Σ75 (7-51)[11-2] symmetric tilt grain boundary in rock-salt MgO / DFT (r2SCAN) (remark: from thin grains and few k-points, so it can be tenths of an eV off; the two grains' band edges are offset, which narrows the gap) / calculated band gap 4.32 eV
ZrO2 (space group Pca21), Se on O's site, on the 4a site with 3 Zr + 1 O neighbours at a mean 2.23 Å / r²SCAN with HSE06 band edges / zero phonon line (electron capture at charge +2) 3.32 eV / relaxation energy (electron capture at charge +2) 2.37 eV / mean phonon energy (electron capture at charge +2) 45 meV / lower bound on the Huang Rhys factor (electron capture at charge +2) 53.0 / classical barrier to nonradiative capture (electron capture at charge +2) 0.09 eV / emission width at 300 K (electron capture at charge +2) 0.92 eV
initially unpassivated AlN(10-10) with hydrogen adsorbed to an areal density of 2.2 atoms/nm², reaction 1/2 H2(g) → H(surface), cell area 0.93 nm² / r²SCAN+rVV10 (remark: not checked against measurements) / mean reaction energy (from zero up to this coverage) -0.85 eV
C (space group Fd-3m), Cu at a substitutional site (CuC), charge +1, spin 1, about C3v symmetry, nucleus: C with 4 C at 1.49 to 1.56 Å, 2.57 Å from the atom with the most spin, mean of 6 alike / PBEsol on HSE06 geometries / isotropic ¹³C hyperfine coupling a -2.84 MHz / axial ¹³C hyperfine coupling b (A∥ = a + 2b) 1.38 MHz / net spin on the atom (in its Voronoi cell) 0.019 electrons
gas-phase dissociative ionization e⁻ + Al(OiPr) → Al⁺ + OiPr + 2 e⁻ / PBE0-D3(BJ)//ωB97X-D3(BJ) (remark: not checked against measurements) / thermochemical threshold energy at 0 K 10.96 eV
Σ11(332) [1-10]-axis symmetric tilt boundary in face-centered cubic silver / r²SCAN + Landauer transport (remark: this method missed its lab check) / specific resistance 0.170 fΩ m² / mean electron reflection probability 12.9 % / Landauer conductance per area 0.7573 ×10¹⁵ S/m²
the gas-phase dissociative ionization e⁻ + Mo(C6H6)(CO)3 → Mo(C6H6)(CO)2⁺ + CO + 2 e⁻ / r²SCAN-D4//ωB97X-D3(BJ) (remark: not checked against measurements) / thermochemical threshold energy at 0 K 9.43 eV
an extra K atom in porous organosilicate glass (SiCOH) with two methyl groups to three Si, mean over cells' lowest sites / DFT (r2SCAN) (remark: not checked against measurements; the glass is a bond-switching model; charge or spin leaves the guest in some cells) / transition level above valence band (+1/0) 5.37 eV